With DFT-r2SCAN, we obtain for cubic Cs4NaCr3Br12 [Im-3m] an average on-site plus induced spin moment μs per Cr of 3.67 μ_B.
Calculations on rhombohedral Cu3(PO4)2 (cupric phosphate) [R3] with r²SCAN+U (remark: Some of its fitted couplings may be false, so none of these values can be relied on) yield an average on-site plus induced spin moment μs per Cu of 1 μ_B.
Calculations on Sr2FeSnO6 [P4/mmm] with DFT-r2SCAN yield an average on-site plus induced spin moment μs per Fe of 3.97 μ_B.
With DFT-r2SCAN, we obtain for orthorhombic ordered Hf0.5Ti0.5Au3 [Pmm2] an average on-site plus induced spin moment μs per Ti of 0.38 μ_B.
Calculations on cubic FrMo2O6 [Fd-3m] with DFT-r2SCAN yield an average on-site plus induced spin moment μs per Mo of 0.50 μ_B.
With r²SCAN+U, we obtain for triclinic Co(VO)2(PO4)2·4H2O [P-1] an average on-site plus induced spin moment μs per Co of 3 μ_B and an average on-site plus induced spin moment μs per V of 1 μ_B.
With DFT-r2SCAN, we obtain for trigonal BaPdRhO6 [P312] an average on-site plus induced spin moment μs per Rh of 3 μ_B.
With DFT-r2SCAN, we obtain for trigonal BiNiF6 [P312] an average on-site plus induced spin moment μs per Ni of 1.21 μ_B.
Calculations on hexagonal Pt3IrO8 [P63mc] with DFT-r2SCAN yield an average on-site plus induced spin moment μs per Ir of 1 μ_B.
With r²SCAN+U+rVV10, we obtain for orthorhombic NaMnIn2Cl5 [Cmc21] an average on-site plus induced spin moment μs per Mn of 5 μ_B.
With r²SCAN+U+rVV10, we obtain for rhombohedral CsBiCo2Cl8 [R-3] an average on-site plus induced spin moment μs per Co of 3 μ_B.
With r²SCAN+U, we obtain for trigonal LiBiCoF6 [P-31c] an average on-site plus induced spin moment μs per Co of 3 μ_B.